Calculated properties

Compound; Space group; System; Functional; N(E) within ~0.2 eV of E_F [states/eV per atom]; DOS spin polarization near E_F [%]; Maximum site-projected spin moment [Bohr magnetons]
Sc2Co3Ga intermetallic; P63/mmc, No. 194; (10-10) facet, film 4.3 angstroms in thickness; PBEsol; 1.270; -63.32; 1.258